Relaxed structures from a DFT study of interstitial O near the interface of SiO2 on GaN(1-100)

They can include metastable forms and reference structures, such as a clean host or a free molecule. Learned potentials proposed many of the starting structures, and made any amorphous part.

A periodic cell (Ga80H4N80O71Si35), relaxed in r2SCAN:
270
Lattice="12.7344 0 0 0 10.3688 0 -0.7418 0.9081 25.2844" pbc="T T T"
N 10.885 4.708 0.446
Ga 10.914 2.735 0.594
N 4.577 4.855 0.611
Ga 10.941 7.945 0.644
Ga 1.4 8.058 0.608
N 1.475 10.046 0.587
Ga 1.413 2.809 0.667
N 7.706 4.618 0.674
N 1.398 4.762 0.652
Ga 7.746 8.029 0.675
N 10.859 9.9 0.657
Ga 4.603 2.898 0.785
Ga 4.56 8.075 0.789
N 4.634 10.029 0.809
Ga 7.741 2.71 0.936
N 7.71 10 0.887
Ga 12.534 0.251 1.49
Ga 9.328 5.374 1.543
Ga 12.489 5.437 1.467
N 12.526 2.2 1.564
Ga 6.173 5.44 1.633
Ga 2.973 5.495 1.576
N 9.345 7.323 1.614
N 12.556 7.389 1.582
Ga 9.353 0.223 1.721
Ga 2.999 0.298 1.676
N 2.992 2.248 1.664
N 9.412 2.165 1.718
N 2.932 7.436 1.661
N 6.168 7.384 1.668
Ga 6.159 0.279 1.822
N 6.12 2.217 1.818
N 12.523 4.799 3.338
Ga 12.53 2.838 3.403
N 2.987 4.825 3.412
N 9.358 4.787 3.409
Ga 12.547 8.023 3.415
N 12.547 9.986 3.365
Ga 9.388 2.836 3.511
Ga 2.984 2.87 3.484
N 6.166 4.816 3.473
Ga 2.958 8.042 3.488
Ga 6.173 8.014 3.507
Ga 9.364 7.985 3.452
N 9.367 9.942 3.52
N 2.985 9.998 3.483
Ga 6.164 2.868 3.591
N 6.165 9.963 3.596
Ga 1.373 5.445 4.32
Ga 10.963 5.435 4.327
Ga 7.785 0.244 4.442
Ga 10.982 0.239 4.368
Ga 1.373 0.266 4.358
Ga 4.557 0.265 4.443
N 1.378 2.22 4.364
N 4.552 2.218 4.441
N 7.789 2.202 4.432
N 10.981 2.195 4.396
Ga 7.78 5.439 4.373
Ga 4.561 5.46 4.378
N 1.373 7.396 4.398
N 4.555 7.404 4.408
N 7.776 7.382 4.405
N 10.972 7.384 4.373
Ga 10.97 2.846 6.221
Ga 1.392 2.853 6.202
N 1.397 4.807 6.165
N 4.578 4.813 6.213
N 7.782 4.803 6.21
N 10.966 4.802 6.176
Ga 1.396 8.037 6.234
Ga 4.566 8.037 6.25
Ga 7.779 8.03 6.241
Ga 10.98 8.027 6.216
N 1.396 9.991 6.197
N 10.978 9.98 6.21
Ga 7.79 2.849 6.255
Ga 4.574 2.861 6.256
N 4.568 9.987 6.259
N 7.782 9.98 6.264
Ga 6.173 0.259 7.146
Ga 9.39 0.256 7.14
N -0.184 2.207 7.137
N 2.977 2.214 7.137
N 6.184 2.215 7.145
Ga -0.18 5.445 7.111
Ga 6.181 5.449 7.119
Ga 9.383 5.44 7.118
Ga 2.976 5.451 7.12
N 6.168 7.399 7.148
N 9.388 7.392 7.133
Ga -0.177 10.622 7.142
Ga 2.972 0.26 7.152
N 9.384 2.211 7.16
N -0.173 7.396 7.182
N 2.975 7.404 7.188
N -0.162 4.806 8.943
Ga -0.178 2.85 8.963
Ga 2.996 2.857 8.96
Ga 6.195 2.863 8.972
Ga 9.383 2.855 8.998
N 2.988 4.813 8.951
N 6.187 4.815 8.951
N 9.388 4.807 8.956
Ga -0.144 8.037 9.036
Ga 2.982 8.045 9.046
Ga 6.164 8.043 8.985
Ga 9.401 8.04 8.962
N -0.165 9.983 8.974
N 2.985 9.99 8.981
N 6.173 9.991 8.969
N 9.387 9.993 8.972
N 7.79 7.389 9.83
N 1.41 2.194 9.859
N 4.603 2.21 9.862
N 7.776 2.236 9.921
N 10.977 2.214 9.912
Ga 7.786 5.436 9.865
Ga 10.991 5.434 9.871
Ga 1.409 5.47 9.895
Ga 4.587 5.464 9.856
N 10.985 7.389 9.92
Ga 1.412 10.597 9.935
Ga 4.58 10.619 9.896
Ga 10.985 10.628 9.888
Ga 7.771 10.651 9.852
N 4.577 7.414 9.969
N 1.43 7.416 10.07
Ga 1.433 2.884 11.64
Ga 7.795 8.078 11.612
Ga 4.604 2.876 11.664
N 1.412 4.846 11.705
N 4.602 4.832 11.659
N 7.796 4.809 11.709
N 10.998 4.805 11.69
Ga 10.999 8.032 11.744
N 4.566 9.989 11.715
N 7.757 10.018 11.657
N 10.994 9.977 11.705
Ga 7.766 2.866 11.779
Ga 11.003 2.862 11.75
Ga 4.599 8.053 11.837
N 1.423 9.946 11.762
Ga 1.442 8.024 12.015
N 3.009 2.244 12.533
N -0.103 2.159 12.617
N 9.389 2.18 12.603
Ga 3.027 5.429 12.648
Ga 6.191 5.426 12.62
Ga 9.397 5.488 12.568
N 6.282 7.381 12.595
N 9.344 7.456 12.603
Ga 6.17 10.591 12.646
Ga 9.37 10.621 12.57
N 6.158 2.185 12.724
Ga -0.181 5.372 12.728
Ga -0.167 10.555 12.703
Ga 3.001 10.632 12.72
N -0.218 7.323 12.892
N 3.131 7.384 13.117
H 9.42 2.516 13.57
Si 2.977 2.88 14.179
O -0.096 4.356 14.239
O 2.965 4.467 14.154
O 6.014 4.478 14.155
O 9.818 4.745 14.178
Si 6.393 8.025 14.24
Si 9.251 8.2 14.226
O 6.095 9.596 14.176
O 9.25 9.798 14.161
H 2.934 10.292 14.197
Si 0.111 2.774 14.254
Si 5.848 2.903 14.328
O -0.206 9.592 14.269
Si 12.165 8.05 14.509
O 1.586 2.329 14.816
O 4.374 2.382 14.831
O 5.252 7.121 14.943
Si 3.666 7.485 14.905
O 7.848 7.703 14.879
O 10.615 7.714 14.92
O 11.747 1.896 15.043
O 8.76 5.175 15.104
O 6.844 2.328 15.441
O 3.698 8.918 15.714
O 0.164 7.34 15.759
O 2.917 6.435 15.88
O 10.013 3.252 16.35
Si 11.189 2.189 16.517
Si 9.127 4.558 16.584
Si 7.088 2.607 17.011
O 10.581 0.854 17.188
O 7.742 4.069 17.228
Si 3.915 9.172 17.317
O 7.971 1.336 17.422
O -0.356 2.822 17.389
Si 0.127 7.564 17.377
Si 2.827 6.405 17.513
O 0.453 9.141 17.527
O 9.817 5.573 17.588
O 2.828 10.32 17.68
O 1.273 6.563 17.942
O 5.822 2.683 17.986
O 3.634 7.723 18.008
O 5.309 9.627 18.038
Si 9.318 0.994 18.198
O 3.465 5.098 18.231
O 11.525 7.305 18.244
Si 1.438 10.011 18.451
Si 0.33 2.54 18.82
Si 10.233 6.519 18.81
O 0.736 0.991 18.933
O 1.59 3.491 18.91
O 9.118 9.989 18.951
O 9.611 2.243 19.193
O 8.983 7.47 19.189
Si 3.006 4.026 19.379
Si 5.574 2.49 19.571
O 3.992 2.777 19.64
Si 5.631 9.816 19.645
O 1.797 9.077 19.697
Si 8.57 8.844 19.921
O 5.987 0.989 19.969
O 12.053 2.908 20.012
O 6.95 8.948 20.072
O 10.562 5.674 20.161
Si 10.611 2.358 20.466
O 4.305 9.509 20.541
O 6.407 3.433 20.612
O 2.904 4.708 20.834
Si 2.885 8.768 20.832
O 3.245 7.216 20.871
O 10.794 0.86 21
O 8.147 5.341 21.148
O 5.372 5.74 21.176
O 9.402 9.002 21.322
Si 9.737 5.043 21.409
O 9.972 3.439 21.476
Si 6.653 4.778 21.484
Si 3.778 5.866 21.512
O 12.053 8.966 21.791
Si 10.689 9.859 21.848
O 2.059 9.127 22.163
O 10.329 5.648 22.815
Si 0.58 9.283 22.799
O 6.673 4.675 23.114
O 3.431 5.813 23.104
O 0.325 10.877 23.102
O 10.555 10.389 23.364
O 2.643 0.908 23.826
O 8.233 11.061 23.812
O 8.258 6.6 23.936
O 5.446 11.099 23.87
Si 9.859 6.447 24.144
O 5.62 6.813 24.084
Si 1.106 1.299 24.244
Si 6.884 5.841 24.217
O 0.541 8.428 24.165
Si 9.764 1.04 24.297
O 0.796 2.863 24.349
Si 4.03 6.639 24.346
O 10.121 2.603 24.363
O 10.434 7.909 24.372
Si 6.88 1.192 24.53
Si 4.045 1.321 24.484
O 4.093 2.917 24.525
O 3.487 8.127 24.503
H 7.042 8.734 24.452
O 6.983 2.765 24.648
H 0.684 6.014 24.972

A periodic cell (Ga80H4N80O71Si35, charge +1, net moment 1 μB), relaxed in r2SCAN:
270
Lattice="12.7344 0 0 0 10.3688 0 -0.7418 0.9081 25.2844" pbc="T T T"
N 10.895 4.702 0.431
Ga 10.909 2.729 0.596
N 4.575 4.838 0.625
Ga 10.936 7.935 0.649
Ga 1.396 8.04 0.612
N 10.857 9.888 0.643
N 1.468 10.029 0.601
Ga 1.408 2.793 0.679
N 7.716 4.609 0.703
N 1.397 4.746 0.669
Ga 7.747 8.014 0.689
Ga 4.598 2.881 0.796
Ga 4.553 8.059 0.801
N 4.626 10.013 0.826
Ga 7.739 2.697 0.943
N 7.704 9.982 0.902
Ga 12.524 0.236 1.49
Ga 9.34 5.362 1.549
Ga 12.485 5.423 1.472
N 12.517 2.186 1.574
Ga 6.174 5.425 1.646
Ga 2.971 5.478 1.589
N 9.348 7.31 1.631
N 12.55 7.374 1.593
Ga 9.353 0.209 1.719
Ga 2.99 0.281 1.688
N 2.986 2.232 1.68
N 9.411 2.153 1.729
N 2.924 7.419 1.677
N 6.166 7.369 1.68
Ga 6.154 0.265 1.831
N 6.117 2.204 1.83
Ga 12.516 2.822 3.41
N 2.976 4.809 3.435
N 9.355 4.774 3.425
N 12.51 4.784 3.353
Ga 12.534 8.007 3.422
N 12.531 9.97 3.375
Ga 9.379 2.822 3.518
Ga 2.972 2.854 3.496
N 6.162 4.801 3.492
Ga 2.945 8.024 3.5
Ga 6.167 7.999 3.512
Ga 9.358 7.971 3.462
N 9.358 9.928 3.526
N 2.969 9.98 3.5
Ga 6.157 2.852 3.6
N 6.156 9.947 3.609
Ga 1.356 5.428 4.334
Ga 10.952 5.42 4.345
Ga 1.355 0.249 4.364
Ga 4.546 0.248 4.445
Ga 7.777 0.229 4.445
Ga 10.968 0.224 4.375
N 1.361 2.204 4.379
N 7.782 2.188 4.449
N 10.968 2.18 4.415
Ga 4.556 5.442 4.389
Ga 7.776 5.422 4.387
N 1.357 7.379 4.417
N 4.549 7.386 4.417
N 7.77 7.366 4.422
N 10.962 7.369 4.398
N 4.544 2.201 4.452
Ga 1.368 2.836 6.21
Ga 10.948 2.833 6.232
N 1.368 4.792 6.194
N 4.575 4.796 6.233
N 7.776 4.789 6.237
N 10.945 4.789 6.207
Ga 1.37 8.018 6.246
Ga 4.56 8.019 6.248
Ga 7.765 8.014 6.248
Ga 10.961 8.013 6.233
N 1.366 9.973 6.215
N 10.953 9.966 6.227
Ga 4.563 2.843 6.26
Ga 7.775 2.835 6.265
N 4.552 9.968 6.267
N 7.767 9.964 6.276
N 2.959 2.194 7.135
Ga -0.21 5.43 7.144
Ga 2.966 5.429 7.115
Ga 6.178 5.43 7.145
Ga 2.953 10.611 7.142
Ga 6.154 10.612 7.146
N -0.21 2.194 7.161
N 6.171 2.2 7.163
N 9.364 2.2 7.191
Ga 9.367 5.424 7.155
N -0.2 7.382 7.225
N 2.964 7.38 7.179
N 6.159 7.38 7.167
N 9.371 7.377 7.167
Ga -0.205 10.607 7.152
Ga 9.367 10.614 7.151
Ga 2.977 2.834 8.947
Ga -0.214 2.844 8.976
Ga 6.176 2.849 8.983
Ga 9.348 2.852 9.019
N -0.214 4.804 9.002
N 2.981 4.789 8.95
N 6.194 4.801 8.996
N 9.371 4.803 9.016
Ga 2.985 8.02 9.011
Ga 6.152 8.023 8.994
Ga 9.354 8.031 8.976
N -0.217 9.963 9.001
N 2.959 9.962 8.977
N 6.146 9.971 8.972
N 9.353 9.984 8.998
Ga -0.177 8.02 9.071
N 1.382 2.155 9.833
N 4.576 2.187 9.859
Ga 1.403 5.431 9.882
Ga 4.576 5.436 9.864
Ga 7.784 5.422 9.948
N 7.769 7.377 9.891
Ga 1.382 10.575 9.904
Ga 4.551 10.598 9.887
Ga 7.726 10.644 9.86
Ga 10.942 10.641 9.897
N 7.75 2.231 9.959
N 10.941 2.221 9.951
Ga 10.945 5.417 9.975
N 1.435 7.385 10.045
N 4.562 7.388 9.968
N 10.944 7.383 10.007
Ga 1.427 2.786 11.614
Ga 4.572 2.842 11.656
N 1.457 4.725 11.657
N 4.596 4.796 11.671
Ga 7.703 8.061 11.672
Ga 10.667 8.135 11.724
N 4.523 9.959 11.706
N 7.688 10.003 11.659
Ga 10.945 2.848 11.787
Ga 7.713 2.874 11.812
N 7.823 4.815 11.825
N 10.938 4.815 11.842
Ga 4.591 8.027 11.822
N 1.376 9.941 11.752
N 10.902 10.012 11.75
Ga 1.603 8.054 11.907
N 2.986 2.199 12.531
N -0.148 2.126 12.619
Ga 3.024 5.381 12.644
N 6.216 7.338 12.639
Ga 9.255 10.662 12.587
N 6.103 2.158 12.726
N 9.334 2.203 12.655
Ga -0.091 5.101 12.714
Ga 6.161 5.385 12.662
Ga -0.208 10.535 12.693
Ga 2.981 10.609 12.725
Ga 6.11 10.569 12.665
N 0.252 6.991 12.848
N 9.22 7.491 12.775
Ga 9.369 5.482 12.877
N 3.125 7.357 13.072
O 11.802 7.475 13.337
H 9.356 2.462 13.644
Si 2.912 2.843 14.174
O 2.864 4.432 14.154
O 5.996 4.427 14.194
O 5.968 9.549 14.176
O 8.949 9.91 14.183
H 2.851 10.228 14.183
Si 0.062 2.678 14.28
Si 5.776 2.852 14.338
O -0.157 4.263 14.303
Si 6.258 7.982 14.284
O -0.245 9.71 14.348
Si 9.033 8.327 14.364
O 9.551 5.156 14.654
O 1.542 2.23 14.79
O 4.296 2.357 14.833
Si 3.557 7.496 14.887
Si 11.867 8.356 14.874
O 5.122 7.058 14.962
O 7.691 7.671 14.982
O 11.657 1.869 15.081
O 10.337 8.116 15.284
O 6.709 2.175 15.429
O 3.632 8.932 15.678
O 2.706 6.494 15.822
O -0.055 7.46 15.901
Si 9.421 4.738 16.208
O 7.955 4.15 16.5
Si 11.384 2.27 16.627
O 10.432 3.542 16.601
Si 7.304 2.724 16.827
O 8.257 1.482 17.146
O 0.071 2.667 17.27
O 9.689 5.877 17.316
Si 3.86 9.177 17.289
O 10.774 1.021 17.442
Si 2.713 6.434 17.466
Si 0.03 7.646 17.537
O 0.356 9.227 17.649
O 2.768 10.316 17.662
O 3.582 7.714 17.942
O 1.188 6.614 17.98
O 5.258 9.622 17.997
O 6.324 3.003 18.061
O 3.361 5.105 18.103
Si 9.346 1.049 18.218
O 11.437 7.381 18.383
Si 1.437 10.031 18.539
Si 10.097 6.54 18.729
Si 0.43 2.527 18.843
O 9.018 9.973 18.779
O 0.851 1.009 19.159
O 1.604 3.531 19.164
O 8.869 7.464 19.214
O 4.129 2.817 19.295
Si 3.094 4.046 19.315
O 9.372 2.194 19.364
Si 5.715 2.586 19.492
Si 5.607 9.869 19.595
O 11.895 2.951 19.721
O 1.829 9.004 19.693
O 6.028 1.043 19.798
Si 8.524 8.893 19.864
O 10.437 5.572 19.996
O 6.912 9.008 20.061
Si 10.582 2.364 20.436
O 4.291 9.598 20.523
O 6.324 3.439 20.733
O 3.199 4.685 20.783
Si 2.916 8.782 20.85
O 10.931 0.879 20.932
O 3.328 7.242 20.883
O 8.172 5.279 21.196
O 5.514 5.876 21.226
O 9.409 9.107 21.221
Si 9.768 5.031 21.378
O 10.091 3.446 21.521
Si 3.913 5.91 21.514
Si 6.676 4.787 21.553
O 12.055 8.958 21.787
Si 10.718 9.896 21.793
O 2.062 9.127 22.164
O 10.365 5.721 22.748
Si 0.578 9.269 22.803
O 3.498 5.81 23.089
O 0.318 10.859 23.118
O 6.654 4.672 23.178
O 10.536 10.431 23.301
O 2.635 0.889 23.842
O 8.219 11.042 23.82
O 8.272 6.581 23.938
O 5.435 11.074 23.887
Si 9.877 6.454 24.117
O 5.636 6.835 24.146
O 0.542 8.41 24.168
Si 9.752 1.037 24.282
Si 1.1 1.283 24.257
Si 6.892 5.849 24.254
O 10.097 2.602 24.368
O 0.788 2.846 24.363
Si 4.041 6.631 24.361
O 10.431 7.922 24.369
Si 6.869 1.17 24.542
Si 4.037 1.303 24.497
O 4.083 2.899 24.54
O 3.471 8.108 24.518
H 7.076 8.724 24.467
O 6.971 2.743 24.664
H 0.685 5.997 24.988

A periodic cell (Ga80H4N80O71Si35, charge +1, net moment 1 μB), relaxed in r2SCAN:
270
Lattice="12.7344 0 0 0 10.3688 0 -0.7418 0.9081 25.2844" pbc="T T T"
N 10.89 4.724 0.485
Ga 10.903 2.749 0.608
N 4.581 4.837 0.611
Ga 1.39 8.068 0.59
N 1.456 10.058 0.58
Ga 1.402 2.818 0.671
N 7.72 4.626 0.695
N 1.39 4.77 0.655
Ga 7.738 8.025 0.676
Ga 10.936 7.963 0.654
Ga 4.548 8.053 0.748
N 10.845 9.917 0.661
Ga 4.595 2.886 0.784
N 4.62 10.014 0.799
Ga 7.728 2.711 0.935
N 7.697 9.99 0.891
Ga 12.522 0.262 1.49
Ga 12.491 5.451 1.484
N 12.515 2.209 1.568
Ga 6.168 5.437 1.634
Ga 9.329 5.385 1.567
Ga 2.972 5.496 1.563
N 9.34 7.333 1.618
N 2.924 7.437 1.64
N 12.555 7.403 1.584
Ga 9.335 0.23 1.722
Ga 2.986 0.294 1.666
N 2.981 2.245 1.662
N 9.398 2.172 1.723
N 6.153 7.378 1.656
Ga 6.142 0.273 1.814
N 6.109 2.212 1.819
Ga 12.513 2.847 3.404
N 2.97 4.83 3.406
N 9.343 4.794 3.426
N 12.51 4.809 3.35
Ga 12.534 8.035 3.413
N 12.528 9.996 3.366
Ga 9.367 2.843 3.513
Ga 2.966 2.874 3.477
N 6.15 4.817 3.476
Ga 2.943 8.045 3.468
Ga 6.152 8.017 3.492
Ga 9.347 7.995 3.452
N 9.346 9.95 3.522
N 2.963 10.001 3.476
Ga 6.144 2.869 3.588
N 6.144 9.964 3.592
Ga 1.355 0.274 4.349
Ga 10.947 5.446 4.33
Ga 1.36 5.454 4.318
Ga 7.761 0.249 4.434
Ga 10.962 0.249 4.362
Ga 4.535 0.269 4.431
N 1.36 2.229 4.363
N 4.532 2.222 4.439
N 7.769 2.207 4.433
N 10.962 2.204 4.396
Ga 7.76 5.445 4.372
Ga 4.542 5.464 4.371
N 1.361 7.404 4.393
N 4.536 7.408 4.399
N 7.755 7.388 4.399
N 10.957 7.394 4.372
Ga 1.365 2.864 6.194
Ga 4.546 2.868 6.247
Ga 7.76 2.857 6.247
Ga 10.941 2.858 6.214
N 1.371 4.819 6.171
N 4.551 4.82 6.212
N 7.754 4.811 6.214
N 10.939 4.814 6.183
Ga 1.373 8.049 6.222
Ga 4.54 8.045 6.234
Ga 7.751 8.038 6.229
Ga 10.954 8.04 6.207
N 1.368 10.002 6.194
N 10.949 9.992 6.208
N 4.538 9.993 6.252
N 7.752 9.987 6.26
Ga -0.206 0.269 7.129
Ga 2.945 0.271 7.138
Ga 6.141 0.266 7.132
Ga 9.359 0.267 7.127
N 2.947 2.225 7.132
N 6.155 2.222 7.141
N 12.521 2.222 7.134
Ga -0.209 5.461 7.106
Ga 2.952 5.463 7.114
Ga 6.152 5.457 7.11
Ga 9.353 5.453 7.111
N 6.141 7.405 7.139
N 9.362 7.403 7.13
N 9.354 2.222 7.159
N -0.199 7.411 7.178
N 2.95 7.414 7.182
Ga -0.219 2.87 8.949
Ga 2.958 2.872 8.947
Ga 9.365 8.056 8.949
Ga 6.155 2.868 8.96
Ga 9.34 2.868 8.985
N -0.206 4.827 8.951
N 2.957 4.829 8.957
N 6.152 4.82 8.951
N 9.351 4.82 8.96
Ga -0.178 8.06 9.019
Ga 2.953 8.06 9.027
Ga 6.13 8.051 8.966
N -0.206 10.005 8.969
N 2.95 10.005 8.973
N 6.133 9.998 8.96
N 9.348 10.008 8.966
N 1.366 2.219 9.848
N 7.757 7.394 9.824
Ga 7.727 10.658 9.834
N 4.561 2.219 9.851
N 7.736 2.243 9.918
N 10.933 2.241 9.91
Ga 7.744 5.444 9.85
Ga 1.373 5.497 9.874
Ga 4.56 5.473 9.853
Ga 10.946 5.46 9.86
N 10.951 7.411 9.919
Ga 1.377 10.624 9.911
Ga 4.543 10.629 9.885
Ga 10.942 10.651 9.87
N 4.545 7.422 9.955
N 1.394 7.442 10.057
Ga 1.377 2.914 11.619
Ga 4.55 2.875 11.646
Ga 7.741 8.083 11.597
N 7.707 10.018 11.64
Ga 10.941 2.887 11.734
N 4.574 4.833 11.667
N 7.759 4.805 11.716
N 10.934 4.846 11.72
N 1.359 4.88 11.692
Ga 10.97 8.074 11.728
N 1.378 9.992 11.745
N 4.52 9.998 11.71
N 10.945 10.011 11.697
Ga 7.704 2.854 11.769
Ga 4.565 8.063 11.809
Ga 1.411 8.072 11.978
N 2.947 2.274 12.515
Ga 9.335 5.541 12.506
Ga 9.313 10.627 12.545
N -0.175 2.219 12.611
N 9.335 2.192 12.604
Ga 6.146 5.4 12.645
Ga 2.984 5.47 12.604
N 6.242 7.357 12.581
N 9.314 7.469 12.602
Ga 6.124 10.572 12.645
N 6.094 2.168 12.707
Ga -0.205 5.452 12.698
Ga -0.208 10.617 12.665
Ga 2.955 10.66 12.71
N -0.249 7.4 12.892
N 3.085 7.421 13.057
H 9.353 2.449 13.593
Si 2.912 2.94 14.144
O 2.945 4.524 14.117
O 9.112 9.819 14.144
Si 0.025 2.867 14.227
O -0.256 4.445 14.218
O 6.161 4.405 14.195
Si 6.344 7.981 14.228
Si 9.189 8.229 14.216
O 6.076 9.554 14.169
H 2.878 10.338 14.192
Si 5.798 2.847 14.324
O 9.469 4.639 14.292
O -0.266 9.715 14.256
Si 12.133 8.171 14.492
O 1.502 2.443 14.775
O 4.292 2.437 14.811
Si 3.591 7.508 14.839
O 7.816 7.604 14.847
O 5.171 7.084 14.902
O 10.585 7.823 14.896
O 11.666 2.056 15.096
O 6.659 2.055 15.42
O 9.65 5.391 15.367
O 2.738 6.48 15.742
O 3.651 8.92 15.672
O 0.134 7.532 15.77
O 8.492 3.395 16.455
Si 11.571 2.158 16.698
Si 7.304 2.377 16.844
Si 9.637 4.397 16.828
O 11.041 3.681 16.993
O 10.58 1.008 17.207
Si 3.815 9.08 17.296
O 7.943 1.009 17.374
O 0.276 2.067 17.391
Si 2.687 6.353 17.368
Si -0.027 7.527 17.392
O 2.624 10.107 17.698
O 3.253 4.961 17.948
O 1.151 6.524 17.869
O 3.617 7.575 17.896
O 0.177 9.053 17.895
O 6.428 3.066 18.001
O 9.294 5.409 17.979
O 11.286 7.036 17.984
O 5.195 9.6 17.989
Si 9.313 0.924 18.206
Si 1.391 9.755 18.694
Si 10.094 6.473 18.92
Si 0.571 2.2 18.985
O 9.289 9.903 18.954
O 9.442 2.194 19.223
O 1.761 3.214 19.225
Si 3.1 4.07 19.299
O 8.919 7.47 19.34
O 0.921 0.707 19.489
Si 5.881 2.661 19.485
O 4.331 3.06 19.476
Si 5.607 9.924 19.552
O 6.071 1.087 19.686
O 11.993 2.779 19.713
O 1.953 8.662 19.721
Si 8.553 8.898 19.974
O 6.934 9.075 20.015
O 10.674 5.76 20.25
Si 10.596 2.33 20.381
O 4.279 9.762 20.487
O 3.013 4.993 20.614
O 6.678 3.36 20.713
Si 3.02 8.81 20.921
O 10.801 0.864 20.973
O 8.294 5.348 21.223
O 5.534 5.629 21.163
O 3.735 7.428 21.218
O 10.138 3.456 21.431
O 9.345 9.076 21.389
Si 9.876 5.052 21.48
Si 3.973 5.894 21.531
Si 6.827 4.735 21.554
O 12.042 8.995 21.783
Si 10.68 9.892 21.864
O 2.059 9.244 22.126
Si 0.579 9.336 22.778
O 10.426 5.619 22.906
O 3.543 5.671 23.093
O 0.306 10.923 23.086
O 6.793 4.666 23.174
O 10.563 10.437 23.371
O 2.624 0.92 23.829
O 8.223 11.062 23.814
O 5.432 11.081 23.865
O 8.304 6.629 23.96
O 5.646 6.795 24.081
O 0.565 8.468 24.134
Si 1.09 1.323 24.242
Si 6.934 5.861 24.249
Si 9.9 6.461 24.191
Si 9.746 1.064 24.305
O 0.785 2.887 24.348
Si 4.054 6.582 24.33
O 10.083 2.632 24.368
O 10.475 7.927 24.389
Si 6.863 1.176 24.533
Si 4.034 1.315 24.48
O 4.09 2.91 24.525
O 3.478 8.061 24.472
H 7.036 8.733 24.452
O 6.949 2.747 24.661
H 0.667 6.016 24.973
